r²SCAN + spin-orbit coupling + Boltzmann transport with a constant mean free path run on cubic magnesium rhodium phosphide Mg4Rh7P6 (#229), structure optimized with r2SCAN (remark: the same calculation in r2SCAN missed its lab check) finished: apparent carrier density 1/(e·abs(⟨RH⟩)) at 295 K = 0.634 ×10²² cm⁻³, ratio of Hall mobility to mean free path (in nm) at 295 K = 3.20 cm²/(V s)
r²SCAN + Boltzmann transport with a constant mean free path run on β-WB (Cmcm), r2SCAN structure, axes c < a < b (remark: this method missed its lab check) finished: apparent carrier density 1/(e·abs(⟨RH⟩)) at 295 K = 7.37 ×10²² cm⁻³, ratio of Hall mobility to mean free path (in nm) at 295 K = 1.18 cm²/(V s)